Calculated properties

| Crystal | Case | Method | Distance from Nb to its nearest bonded neighbour at the lowest-energy domain-wall site [Å] | Bader charge of Nb at its most stable site at the domain wall [e] | Distance from Nb to its nearest bonded neighbor in the preferred domain [Å] | QB(Nb), lower-energy domain [e] |
|---|---|---|---|---|---|---|
| Nb in place of Li at the 180° domain wall on (11-20) in R3c LiNbO3 | the Y wall, charge +4, defect at (0.25, 0.25, 0.25) of the non-polar parent's rhombohedral cell, one defect per 82 Å² of wall | r²SCAN+rVV10 | 1.89 | 2.85 | 1.89 | 2.85 |
| Nb in place of Ti at the 180° domain wall on (110) in tetragonal PbTiO3 | with a and b clamped to SrTiO3, charge +1, defect at (0.5, 0.5, 0.5) of the non-polar parent's cell, one defect per 91 Å² of wall | r²SCAN+rVV10 | 1.86 | 2.84 | 1.84 | 2.83 |